Within r2SCAN+rVV10, the reaction Mo(C6H6)2 → Mo(C6H6)* + C6H6 at a full inhibitor layer of acetylacetone (enol) (bound by Hacac + OH* → C5H7O2* + H2O; 3.6 per nm²) on amorphous Al₂O₃ with 7.2×10¹⁴ OH/cm² (in-plane cell area 1.11 nm²) (remark: not checked against measurements; a higher saddle may lie on the way; a structure isn't fully relaxed; from a constrained structure, not a true saddle; one patch of a glass that a learned potential made; the slab has a lower form) is found to have an energy of the transition state with respect to the separated reactants of 4.05 eV and a transition-state energy difference between the inhibited and uninhibited surfaces (inhibited − uninhibited, each at its best site) of 3.14 eV.
The reaction [C2H6N]* + Ru(EtCp)2 → EtCp* + [C2H6N]Ru(EtCp) (Ru(EtCp)2 = bis(ethylcyclopentadienyl)ruthenium) at a full inhibitor layer of bis(dimethylamino)dimethylsilane (bound by SiMe2(NMe2)2 → SiC4H12N* + C2H6N*; 1.1 per nm²), less one molecule per cell, on clean (100) surface of TiN (in-plane cell area 1.78 nm²) was studied in r2SCAN+rVV10 (remark: not checked against measurements; from a constrained structure, not a true saddle), where its energy of the transition state with respect to the separated reactants equals 1.67 eV and its Ea from the adsorbed state equals 2.80 eV.
Within rev-vdW-DF2 on r2SCAN+rVV10 geometries, the reaction Hf-O + CH3OH → Hf-OCH3 + H-O of one molecule with one Hf-O bond in amorphous-phase HfO₂ (site: one bond selected for low TS energy, length: 2.4 Å, attacked Hf neighbours: 6 O, leaving O neighbours: 4 Hf, angles to the bond at O: 88°, 122°, 132°) (remark: barely checked against measurements; a learned potential made the glass; other bonds change too; probably about 0.2 eV too low, to judge by coupled cluster on molecules; the search is unsure in glasses with a metal; the attacked bond doesn't fully break) is found to have an E(TS) − E(free molecule) − E(empty glass) of 1.05 eV and an activation barrier ΔE‡ referenced to the molecule's most stable precursor state at the bond of 0.93 eV.
The reaction N-H* + HfCl4 → N-HfCl3* + HCl at a full inhibitor layer of butylamine (bound by BuNH2 → C4H11N*; 1.7 per nm²), less one molecule per cell, on amorphous Si3N4 with 4.3 NH2 and 4.3 NH per nm² (1.16 nm² cell) was studied in HSE06-D3(BJ)//r2SCAN+rVV10 (remark: not checked against measurements; from a constrained structure, not a true saddle; its edge-sharing tetrahedra may be unusually reactive; one patch of a glass that a learned potential made; the products lie above the transition state; the slab has a lower form), where its energy of the transition state with respect to the separated reactants equals -1.86 eV and its transition-state energy difference between the inhibited and uninhibited surfaces (inhibited − uninhibited, each at its best site) equals -0.36 eV.